Computed values

At the DFT-HSE06 level, the As–H complex (As_Ga–H_i) in zinc-blende GaAs (charge 0, spin 1/2, about C3v symmetry, nucleus: Ga with 4 As at 2.44 to 2.45 Å, 2.45 Å from the atom with the most spin, mean of 6 alike) (remark: this charge is never the stable one; rough, as it's sensitive to the k-mesh; the isotropic part lacks core polarization) shows a principal ⁶⁹Ga hyperfine value (smallest in size) of -12.4 MHz, a principal ⁶⁹Ga hyperfine value (middle in size) of -13.6 MHz and a principal ⁶⁹Ga hyperfine value (largest in size) of -14.7 MHz.
According to HSE06-D3(BJ)//r2SCAN+rVV10, the etch step (*N)2(*NH)Si(OH) + H2O(g) → (*N)(*NH)Si(OH)2 + *NH (H2O breaking the Si-N back bond (to *N)) on Si3N4 (amorphous, surface NH2: 4.3 nm⁻², surface NH: 4.3 nm⁻²) (site: Si, initial bonds: O 1.64 Å, N 1.71 Å, N 1.79 Å, N 1.86 Å, bond broken: 1.86 Å, cell area: 1.16 nm²) (remark: one patch of a glass that a learned potential made; one site of one small amorphous model; the surface is metastable, as it has a lower form) has a calculated gap of the thin slab with its surface states (before the step) of 4.48 eV, a highest occupied level of the slab (before the step, relative to vacuum) of -5.36 eV, a lowest unoccupied level of the slab (before the step, relative to vacuum) of -0.88 eV and a calculated gap of the thin slab with its surface states (at the transition state) of 4.39 eV.
According to DFT-r2SCAN, the Au–Ga complex (Au_Si–Ga_Si) in diamond cubic Si (most favourable atomic arrangement for each defect charge) (remark: the spin is unsure) has a lowest principal value of the elastic dipole (positive if it expands the crystal) (charge 0) of -2.3 eV, a middle principal value of the elastic dipole (positive if it expands the crystal) (charge 0) of 7.0 eV and a highest principal value of the elastic dipole (positive if it expands the crystal) (charge 0) of 7.0 eV.
At the rev-vdW-DF2 level, Br loss from MoO2Br2* to form MoO2Br* and Br* on the Si-terminated (112) facet of tetragonal-phase MoSi2 already carrying 16.9 Si adatoms per nm² (simulation cell of 1.24 nm² in the surface plane) (remark: this method missed its lab check on clean surfaces' barriers; the layer has a lower arrangement that the search missed; the surface itself rearranges; counts from the reactant's rearranged layer; the top may be too high, as its layer is in a higher form than the reactant's) shows an energy of the transition state relative to the gas-phase reactant of -2.35 eV and an energy of the transition state less that on the clean surface, both relative to the gas of 0.58 eV.
According to r2SCAN+rVV10, the reaction O-AlMe2* + O3 → O-AlMe(OOOMe)* (oxidant's insertion; following O-H* + AlMe3 → O-AlMe2* + CH4; the grafted Al is bonded to one O and one OH of the surface) on α-cristobalite SiO2(101) with 4.9 single silanols per nm² (1.63 nm² cell) (remark: not checked against measurements; a barrierless path may exist; a lower path may exist; one determinant describes ozone poorly) has a transition-state energy (relative to the separated reactants) of -0.86 eV and a reverse barrier of 2.39 eV.
According to binary-encounter-Bethe (BEB) theory on G0W0 levels//ωB97X-D3(BJ), gaseous MnOCl (name: chlorooxomanganese) (remark: not checked against measurements; spin-contaminated) has a peak total electron-impact ionization cross section of 8.41 Å² and an electron energy at the peak of the ionization cross section of 84 eV.
According to DFT-r2SCAN, a Zn atom (bonded to 4 O; to 5 O without the defect; 3.59 Å from the defect) at an O vacancy holding two H (charge 0; as two H on metals; the missing O was bonded to 1 Ga and 3 Zn; nearest metals Ga at 1.7 Å, Zn at 2.2 Å, Zn at 2.4 Å, Zn at 2.5 Å and Zn at 3.3 Å) in amorphous gallium zinc oxide with an atomic Ga:Zn ratio of 1:2 (remark: such values missed their lab check; a learned potential made the glass; includes a lasting rearrangement of the glass) has a quadrupole coupling C_Q of ⁶⁷Zn of -18.8 MHz and a field-gradient asymmetry η of 0.57.
According to r2SCAN ΔSCF on HSE06+D3(BJ) geometries, an S atom (bonded to 3 W at 2.37 to 2.38 Å; 3.2 Å from the defect's centre; 1.4 Å into the monolayer WS2 from the other interface) at an S vacancy (charge -1; spin moment 1 μB; 1.5 Å into the monolayer WS2 from the interface) in a stack of a-HfO2/1L-WS2 heterostructure (remark: atoms' shifts narrowly missed their lab check; one small model of the interface; the mean of any spin-split line) has a core-level S 2p binding-energy shift (relative to the mean line inside the monolayer WS2 without the defect) of -0.57 eV.
At the DFT-r2SCAN level, the F–P complex (F_N–P_N) in wurtzite GaN (charge +2, Cs symmetry, local vibrational mode: the 3rd highest of 4, in a phonon gap) (remark: its lab check passed, but had no case like this) shows a harmonic wavenumber of 455 cm-1 and a harmonic wavenumber (72-site cell, one k-point) of 458 cm-1.
According to LAK on r2SCAN geometries, a Zn atom (neighbours O at 1.91, 2.01 and 2.05 Å; H at 1.64 Å; nearest metal Ga at 3.00 Å; 1.64 Å from the defect) at an O vacancy with one H 2.1 Å away (charge -1; as H on metal; the missing O was bonded to 1 In, 1 Ga and 1 Zn; the metals nearest to the vacant site are Zn at 1.5 Å, Ga at 1.6 Å, In at 2.4 Å, Ga at 3.1 Å and Zn at 3.3 Å) in amorphous InGaZnO_x (In/Ga/Zn molar ratio 1/3/2) (remark: such values missed their lab check; a learned potential made the glass; the structure isn't a minimum in HSE06; metals trap two of the electrons, and in HSE06 such forms are almost never as stable as charge +1) has a quadrupole coupling C_Q of ⁶⁷Zn of -23.5 MHz and a field-gradient asymmetry η of 0.69.
According to r2SCAN on HSE06 geometries, vanadium (V, which isn't a vacancy) on Hf's site in monoclinic HfO2 in P21/c (charge 0, spin 1/2, about C1 symmetry, nucleus: V with 7 O at 1.84 to 2.34 Å, part of the defect and with the most spin) has a net spin on the atom (in its Voronoi cell) of 1.022 electrons.
According to DFT-r2SCAN, an In atom (bonded to 5 O; 3.82 Å from the defect) at interstitial H (charge +1; as a hydroxyl; nearest metals Ga at 2.6 Å, In at 2.7 Å, In at 2.8 Å, In at 2.8 Å and Ga at 3.1 Å) in amorphous indium gallium oxide with an atomic In:Ga ratio of 2:1 (remark: not checked against measurements; a learned potential made the glass; without the cell's charged background, about 0.2 eV higher per unit of positive charge; with the core hole its sign may differ) has an initial-state In 1s binding-energy shift (relative to its element's mean in the defect-free film) of 0.59 eV and an initial-state In 1s binding-energy shift (relative to the same atom without the defect) of 0.07 eV.
According to ωB97X-D3(BJ), the product complex for the gas-phase protonolysis reaction SiF3NH2 + NH3 → SiF2(NH2)2 + HF (calculated as a singlet) has an entropy at 298 K and 1 bar relative to the separated reactants of -141.2 J/(mol K) and a total Hirshfeld charge on the first reactant's atoms of -0.15 e.
According to binary-encounter-Bethe (BEB) theory on G0W0 levels//ωB97X-D3(BJ), gaseous SnMe2(vinyl) (name: dimethyl(vinyl)tin) (remark: not checked against measurements) has an electron energy at the peak of the ionization cross section of 64 eV.
At the DFT-r2SCAN level, an O atom (bonded to 1 In and 2 Zn; 3.39 Å from the defect) at an O vacancy (charge 0; the missing O was bonded to 1 In and 2 Zn; nearest metals Zn at 1.6 Å, Zn at 1.6 Å, In at 2.1 Å, Zn at 2.8 Å and In at 3.0 Å) in amorphous InGaZnO_x (In/Ga/Zn molar ratio 1/1/2) (remark: such values missed their lab check; a learned potential made the glass) shows a quadrupole coupling C_Q of ¹⁷O of 4.90 MHz and a field-gradient asymmetry η of 0.46.
At the LC-ωPBE-D3(BJ)/SMD//B3LYP-D4 level, the aqueous cleavage of the Si-N bond of Si(SiH3)2(NH2)-NHSiH3 (a cluster model of silicon-rich nitride) by F⁻ (3 extra explicit H2O, [etchant] = 1 M, associative pathway) (remark: this method missed its lab check; the change with temperature is unreliable; rough, as its top isn't a saddle; ωB97M-V's Si-N barriers are far below those from measured etch rates) shows a log10 of the Eyring rate per bond in s⁻¹ (80 °C, 1 mol/L of etchant) of -1.8.
At the HISS level, interstitial H near the interface of pseudomorphic Ge on Si(001) (5.8 Å on the Ge side of interface 1, coordinated by 2 Ge at charge +1 and by 1 Ge at charge -1) (remark: one site in one model; the same calculation in HSE06 missed its lab check) shows a transition level above valence band of Ge (+1/-1) of 0.22 eV.
According to r2SCAN+rVV10 with HSE06 band edges, interstitial Si (Si_i) in Bi3SbTe6 in R-3m (ordered alloy) (remark: a lower state may be missing; a further charge may be stable; this method missed its lab check) has a highest stable charge of 4 e and a lowest stable charge of 0.00 e.
According to ωB97M-V/SMD//B3LYP-D4, the breaking of the Sc-O bond in a cluster model of Sc2O3, Sc(OH)2(H2O)-OSc(OH)2(H2O), on reaction with H3PO4 in the aqueous phase (3 added explicit waters, c(etchant) = 1 mol/L, via initial addition of the new group to the metal) (remark: this method missed its lab check; a structure keeps a stray imaginary mode; includes the metal's uptake of water; the metal may hold too few waters; forms with a further bridge, which can be much lower, were left out) has an electronic energy of the reactant complex relative to the separated reactants of -217.2 kJ/mol.
According to RPBE//rev-vdW-DF2, the reaction CH2C* → CHC* + H* on Al-terminated Ni2Al3(10-11) (remark: not checked against measurements) has a reaction energy (each species adsorbed separately) of 0.65 eV.
At the DFT-r2SCAN level, a Ga vacancy with added 2 H near the interface of Al2SiO5 on GaN(0001) (3.5 Å into the GaN from interface 1, the Ga face, (0001), of GaN against Al2SiO5) (remark: one site in one model; includes a wider rearrangement of the stack; an unsure charge correction; the same calculation in HSE06 missed its lab check) shows a transition level above valence band of GaN (+4/+3) of 0.19 eV, a transition level above valence band of GaN (+3/0) of 0.67 eV and a transition level above valence band of GaN (+3/-1) of 0.71 eV.
According to harmonic transition-state theory on rev-vdW-DF2, the reaction Ru(EtCp)* → Ru* + (EtCp)* on Al/Ru-terminated RuAl(110) (remark: this method missed its lab check on barriers; DFT didn't follow the whole path) has a log10 of the forward rate constant in s⁻¹ (200 °C) of -7.8, a log10 of the forward rate constant in s⁻¹ (300 °C) of -4.1, a log10 of the forward rate constant in s⁻¹ (400 °C) of -1.5 and a log10 of the backward rate constant in s⁻¹ (300 °C, per site at unit coverages) of 4.4.
According to r2SCAN+rVV10, the clean TiC(100) surface with an adsorbed Pd_5 cluster (most stable three-dimensional or standing geometry) has a shortest Pd-Pd distance within the cluster of 2.65 Å, a shortest distance to a surface C atom of 1.99 Å, a net Bader charge on the cluster of -0.86 e, a net Hirshfeld spin moment on the cluster of 0.0 μB and an adhesion energy against the free cluster frozen in this shape (positive if bound) of 9.89 eV.
According to ωB97M-V//ωB97X-D3(BJ), the addition OsO4(g) + CH3OH(g) → OsO3(CH3O)(OH)(g) (remark: not checked against measurements) has a reaction enthalpy at 298 K of 62.1 kJ/mol, a Gibbs energy of reaction at 100 °C and 1 bar of 120.1 kJ/mol, a Gibbs energy of reaction at 200 °C and 1 bar of 135.9 kJ/mol, a Gibbs energy of reaction at 300 °C and 1 bar of 151.4 kJ/mol and a Gibbs energy of reaction at 400 °C and 1 bar of 166.8 kJ/mol.
According to rev-vdW-DF2, an ordered monolayer of the thiol C11H24S (R-SH → RS* + ½ H2, R = undecyl) on clean Ir(111) (Γ = 3.93 molecules nm⁻², 1/cell) (remark: not checked against measurements; a thicker slab probably binds a little more strongly) has a reaction energy per molecule (from the uncoated surface and the gas, negative if favourable) of -2.68 eV and a reaction energy per area (from the uncoated surface and the gas, negative if favourable) of -10.5 eV/nm².
At the HSE06 at r2SCAN's lattice level, the N–Si complex (N_O–Si_La) in A-type La2O3 (charge +2, at a 4-fold site of O, C1 symmetry, local vibrational mode: the 2nd highest of 5, shared by the defect's N and Si) (remark: its lab check passed, but had no case like this) shows a harmonic wavenumber of 898 cm-1.
According to HISS, threefold-coordinated Si atom bonded to two Si and one O, close to the interface of HfO2/SiO2 on Si(001) (0.6 Å into the Si from interface 1, the upper (001) face of Si against SiO2, total charge 0, reaction: Si• + HCl → Si-Cl + H) (remark: one path at one site in one model; not checked against measurements) has a reaction energy from separated reactants to separated products of 0.61 eV.
At the optB86b-vdW on r2SCAN geometries level, W migration by the vacancy mechanism in Ru2Al3 in I4/mmm (on Ru's site, paired with a vacancy of Ru) (remark: not checked against measurements; an upper bound; activation energies built on it missed their lab check) shows a migration barrier (within the (001) plane) of 3.14 eV, a upper bound on the migration barrier (in all three dimensions) of 6.54 eV and a top of the highest hop in which the guest moves (above the lowest guest-vacancy pair) of 2.60 eV.
At the DFT-HSE06 level, hydrogen interstitial defect in amorphous In-Sn-Zn oxide of metal composition In:Sn:Zn = 4:1:1 (18 electron-trapping sites sampled, Fermi level at the CBM) (remark: a learned potential made the glass; not checked against measurements) shows a share of sites whose stable charge is +1 of 100 %.
At the level of a mean-field microkinetic model on r2SCAN+rVV10//rev-vdW-DF2 (worse than guessing on published processes), thermal ALD of CuAl on Al/Cu-terminated η2-CuAl(001) (axes b < c < a) from [Cu(Me-amd)]2, then Al(CH3)3 (doses: 10 Pa for 2 s then 100 Pa for 10 s, with 5 s purges, Me-amd: N,N'-dimethylacetamidinate) (remark: this model missed its lab check; growth from the precursor alone may be false; the precursor already loosens a ligand as it lands; the model has no sink for the precursor's carbon, so any that stays limits growth; saturation is unsure, as dense layers rebuild the surface; self-limited growth, off the film's composition, with solid AlN favoured; not yet steady) shows a net Al growth per cycle (300 °C) of 2.6 atoms/nm² and a net Cu growth per cycle (300 °C) of 3.9 atoms/nm².
According to r2SCAN+rVV10, the etch step *OH + *OH → *O + H2O(g) (H2O forming from OH and a neighbouring OH; once the site has reacted with 2 HCl) on bare (001) face of tetragonal-phase SrTiO3, terminated by a TiO2 plane (lateral cell area of 1.21 nm²) has a Bader charge of the reacting H atom at the transition state of 0.62 e.
At the DFT-HSE06 level, a Be-on-Cd substitution (Be_Cd) in zinc-blende CdS shows a distance from the Be atom to its nearest neighbour, S (charge +2) of 2.10 Å and a displacement of the Be atom from the lattice site (charge +2) of 0.38 Å.